## decomposition of CoH(PF3)4* to CoH(PF3)3* + PF3* on N(CH3)2-covered Co/Si-terminated CoSi(100) at 2.6 N(CH3)2/nm², slab area 1.56 × 10⁻¹⁴ cm² per cell
r²SCAN+rVV10//rev-vdW-DF2 results
remark: the same calculation in rev-vdW-DF2 missed its lab check on clean surfaces' barriers; it may split as it lands; the energy of spin polarization is rev-vdW-DF2's; only an estimate, as no saddle converged; the slab's lower magnetic state isn't used
reaction barrier measured from the adsorbed reactant: 0.92 eV

## α-cristobalite SiO2(101) surface with 4.9 single silanols/nm², etch step (*O)3SiF + H2O(g) → (*O)2SiF(OH) + *OH (H2O breaking the Si-O back bond; biaxially strained by +2%), simulation box with 1.70 nm² in-plane area
r²SCAN+rVV10 results
vibrational zero-point correction to ΔE‡ with respect to the pre-reaction adsorption complex: -0.10 eV
ZPE(TS) − ZPE(separated reactants): 0.00 eV
vibrational zero-point correction to ΔE_ads of the unreacted molecule: 0.1 eV
zero-point vibrational energy (ZPVE) contribution to the reaction energy from isolated reactants to product: 0.08 eV

## amorphous Ga-Zn mixed oxide with a molar Ga-to-Zn ratio of 2:1, Ga atom (bonded to 4 O at 1.82 to 1.88 Å) (the lower in coupling of 2 such), pristine, quenched model 8
r²SCAN results
remark: such values missed their lab check; a learned potential made the glass
⁷¹Ga quadrupole coupling C_Q (eQV_zz/h): -18.7 MHz
electric field gradient asymmetry parameter: 0.51

## splitting of adsorbed O2 into 2 adsorbed oxygen atoms on the rhodium (111) surface carrying 9.9 CO species per square nanometer, slab area 1.01 × 10⁻¹⁴ cm² per cell
r²SCAN+rVV10//rev-vdW-DF2 results
remark: the same calculation in rev-vdW-DF2 missed its lab check on clean surfaces' barriers; the slab's lower magnetic state isn't used
reaction barrier measured from the adsorbed reactant: 0.27 eV
reverse reaction barrier with respect to separately adsorbed products: 2.71 eV
change in transition-state energy from the clean surface, with both energies relative to the gas: 0.75 eV

## Ge(001)-2x1:Cl, reaction Si2H6(g) + Cl* → SiH3* + SiH3Cl(g) (exchange with a surface group; the two bonds swap partners) at a surface Ge atom, slab model with a 2.56 nm² lateral cell
HSE06-D3(BJ)//r²SCAN+rVV10 results
remark: not checked against measurements
ΔE‡ (from the adsorbed state): 1.92 eV
transition state energy with respect to the isolated reactants: 1.62 eV
energy barrier of the reverse surface reaction, from adsorbed products: 2.59 eV
overall kinetic barrier for reaction and desorption (largest cumulative climb between any state and a later one): 1.92 eV

## β-SiC, Si-on-C antisite, 3C polytype, charge +1, spin 1/2, about Cs symmetry, nucleus: Si with 3 C at 1.85 Å and 1 Si at 2.24 Å, 2.24 Å from the atom with the most spin
HSE06 results
Voronoi spin population of the atom: 0.144 electrons
spin-up minus spin-down s occupation in the atom's PAW sphere: 0.002 electrons
Np↑ − Np↓ in the atom's PAW sphere: 0.066 electrons
d contribution to the site's PAW-sphere spin magnetisation: 0.018 electrons

## indium on the aluminum site near the interface of a-Al2O3 on a-InGa3Zn2O8, 4-coordinated site (all O) in amorphous InGa3Zn2O8, 0.0 Å away from interface 2
HSE06 results
remark: one site in one model
total spin magnetization in charge state +1: 1 Bohr magnetons
In–O bond length, the shortest bond of the In atom, in charge state +1: 2.008 angstrom
Q(In) from IAO analysis, charge state +1: 1.29 e
maximum Hirshfeld spin moment on a single atom (O), charge state +1: 0.56 Bohr magnetons

## HfO2 (space group Pca21), W-for-Hf substitution, charge -2, spin 1, about C1 symmetry, nucleus: Hf with 7 O at 2.06 to 2.21 Å, 3.45 Å from the atom with the most spin
PBEsol on HSE06 geometries results
remark: this charge is never the stable one; the electron may be partly the host's own
Voronoi spin population of the atom: 0.006 electrons

## amorphous In-Ga-Zn-O (In:Ga:Zn = 1:3:6), O atom (bonded to 1 In, 2 Ga and 1 Zn; 3.62 Å from the defect) at interstitial H (charge +1; as a hydroxyl; nearest metals Zn at 2.4 Å, Zn at 2.4 Å, Zn at 2.5 Å, In at 2.8 Å and Ga at 2.8 Å)
LAK on r²SCAN geometries results
remark: such values missed their lab check; a learned potential made the glass; includes a lasting rearrangement of the glass
¹⁷O quadrupole coupling C_Q (eQV_zz/h): 1.68 MHz

## AlN:Mg,Ti (16.7 and 16.7 cat%, respectively), layered hexagonal structure with the layers fixed flat, in-plane cell vectors of the wurtzite phase's (0001) plane scaled by +3% biaxial strain, one special quasi-random Al32Mg8Ti8N48 cell
HSE06 on r²SCAN+rVV10 geometries results
remark: this method missed its lab check
calculated band-gap energy (counting any defect levels): 1.5 eV

## GaN, Fe-for-Ga substitution next to a S-for-N substitution, charge +1, spin 5/2, about C3v symmetry, nucleus: S with 3 Ga at 2.26 Å and 1 Fe at 2.29 Å, part of the defect, 2.29 Å from the atom with the most spin
DD-PBE0 on HSE06 geometries results
³³S nuclear quadrupole coupling constant: 0.87 MHz
Voronoi spin population of the atom: 0.129 electrons

## silicon (001) (clean, 2x1 reconstruction), band of the C-Si stretch of SiH3 bonded to C (mixed with the skeletal bend at C bonded to four Si; one mode per cell) at the reacting site after the step SiH4(g) → SiH3* + H* (at the two atoms of one dimer (bare Si and bare C)), computational cell 2.4 nm² in area
rev-vdW-DF2 results
remark: not checked against measurements; another conformer than in r2SCAN+rVV10; the product may have lower forms
IR band intensity per simulation cell (electric field along the surface normal): 0.8 km/mol

## amorphous In-Ga-Zn-O (In:Ga:Zn = 2:1:3), O atom (bonded to 2 In and 1 Zn; 3.45 Å from the defect) at interstitial H (charge +1; as a hydroxyl; nearest metals In at 2.6 Å, Ga at 2.6 Å, In at 2.7 Å, In at 3.1 Å and In at 3.2 Å)
r²SCAN results
remark: such values missed their lab check; a learned potential made the glass; includes a lasting rearrangement of the glass
¹⁷O quadrupole coupling C_Q (eQV_zz/h): 5.61 MHz
electric field gradient asymmetry parameter: 0.28

## aqueous-phase Ti–N bond scission by F⁻ in the model cluster Ti(OH)3-NHTi(OH)3 for the oxidised surface of titanium nitride, explicit solvation by 3 further H2O, 1 mol dm⁻³ etchant, mechanism in which the metal first coordinates the new ligand
ωB97M-V/SMD//B3LYP-D4 results
remark: this method missed its lab check; the metal has fewer neighbors than in many solids, so may react far more easily than its film; the metal may hold too few waters; ωB97M-V's barriers on metals are below measured ones; forms with a further bridge, which can be much lower, were left out
gas-phase electronic term ΔE‡_gas of the Gibbs energy of activation at 25 °C: 18.4 kJ mol⁻¹
continuum solvation contribution to the Gibbs energy of activation at 25 °C: 16.9 kJ mol⁻¹
zero-point component ΔE_ZPE of the Gibbs activation energy at 25 °C: -9.8 kJ mol⁻¹
thermal enthalpy contribution to ΔG‡ at 25 °C: -0.1 kJ mol⁻¹
entropy term (-TΔS) of the free energy barrier at 25 °C: -0.6 kJ mol⁻¹

## decomposition of AlH(CH3)2* to Al(CH3)2* + H* on the Al/Ir termination of IrAl(110) in the presence of preadsorbed aluminum (3.9 atoms/nm²), slab area 1.02 × 10⁻¹⁴ cm² per cell
r²SCAN+rVV10//rev-vdW-DF2 results
remark: the same calculation in rev-vdW-DF2 missed its lab check on clean surfaces' barriers; it may split as it lands; no saddle was found on the path
Ea along the proposed path (from the adsorbed reactant): 0.36 eV

## cyclo-[CH2CH2CH2CHCH] on Al-terminated Ni2Al3(10-11)
optB88-vdW//rev-vdW-DF2 results
remark: the same calculation in rev-vdW-DF2 missed its lab check
adsorption energy, with more negative values meaning stronger binding: -1.72 eV
formation energy ΔEf with respect to gaseous CH4 and H2: 3.09 eV

## ZnSe, As-for-Zn substitution, charge state +1, free-carrier scattering neglected, defect concentration 1 × 10²⁰ cm⁻³
PBEsol (partly with r²SCAN force constants) + T-matrix and Boltzmann transport results
remark: the same calculation in r2SCAN missed its lab check on dopants that give free carriers; the defect's scattering is probably a little low; from a small supercell, whose images affect the defect strongly
relative decrease in lattice thermal conductivity κL at room temperature: 39 %
defect contribution to the thermal resistivity at room temperature: 35 m K/kW

## •As≡Ga3 dangling bond with an added F, near the interface of HfO2 on GaAs(110), interface 1 (upper (110) face of GaAs under HfO2), 0.9 Å into GaAs
HSE06 results
remark: one site in one model; the passivant doesn't stay bonded at the defect; the defect moves or rebonds away from this site; this method missed its lab check
isotropic As-75 hyperfine coupling constant of the atom with the largest spin density, charge state -1: -13.8 MHz

## Ta-site Pd in amorphous Ta50N32O18, averaged over sites
r²SCAN results
remark: not checked against measurements; a learned potential made the glass; some hops end in hardly any well; sites were chosen for an easy hop of the host's atom
hopping barrier to a neighbouring vacant Ta site: 1.93 eV

## Sn-doped γ-InSe (space group R3m), 3.12% Sn on the In sublattice, 5.3×10²⁰ cm⁻³, bulk layered crystal, periodic array of neutral dopants, site beside 3 Se and 1 In (in its layer's upper half, along z), at the undoped r2SCAN+rVV10 lattice, site symmetry m, no spin-orbit coupling
LAK on r²SCAN+rVV10 geometries results
remark: not checked against measurements; another form is close in energy, and other methods may prefer it
spin magnetic moment per dopant atom: 1 Bohr magnetons
local magnetic moment of Sn: 0.10 Bohr magnetons
contribution of Sn's neighbours to the magnetic moment: 0.37 Bohr magnetons

## gas-phase reaction Cu(C5Me5) → Cu + C5Me5
a collision-limit estimate on r²SCAN-D4//PBE0-D3(BJ) results
remark: not checked against measurements
upper-limit estimate of log10(k∞ / s⁻¹) at T = 200 °C: -1.9
upper-limit estimate of log10(k∞ / s⁻¹) at T = 300 °C: 1.3
upper-limit estimate of log10(k∞ / s⁻¹) at T = 400 °C: 3.6

## a-Al2O3 (7.2 OH/nm²), surface O atom (bonded to 2 Al; 4.9 Å below the adsorbate-free surface's top heavy atom) beside reacted Mo(NtBu)2(NMe2)2 (turned into C12H31MoN4 (with H from the slab, on O)), adsorbed at an areal density of 0.45/nm²
HSE06 ΔSCF on r²SCAN+rVV10 geometries results
remark: its lab check passed, but had no case like this; one small patch, and a learned potential made the glass; the surface is metastable, as it has a lower form; other products may be lower
O 1s BE (vs. E_vac of the adsorbate-free surface, one-point calibration to experiment): 534.54 eV
binding energy offset of the oxygen 1s photoemission peak from the substrate's own peak: -1.45 eV

## a free-standing (-111) film of 6 cation layers cut from monoclinic (P21/c) ZrO2, with 2 H2O taken up on each face, doped with 2 La for Zr and 1 O vacancy per 44 Å² cell, dopants in the outermost cation layer
r²SCAN+rVV10 results
remark: not checked against measurements; includes a lasting rearrangement of the host; sensitive to the arrangement of H
Δ(E_vac,near − E_vac,far) on doping (faces near to and far from the dopants): -0.33 eV

## oxygen-doped SiGe (F-43m) with a dopant concentration of 7.3×10²⁰ atoms/cm³ (3.12% of the germanium replaced), ordered alloy, periodic array of neutral dopants, at the undoped r2SCAN lattice, site symmetry mm2, no spin-orbit coupling
HSE06 on r²SCAN geometries results
remark: not checked against measurements
change in energy with doping of the lowest level arising from valence band edge splitting: -0.187 eV
share of the valence-band-edge spectral weight in the lowest split level: 50 %
valence band edge shift due to doping (second split component from the bottom): 0.038 eV
SW of the 2nd-lowest VBM sublevel: 30 %
doping-induced shift of the third-lowest level into which the valence band edge splits: 0.940 eV
third-lowest split VB-edge level spectral weight: 11 %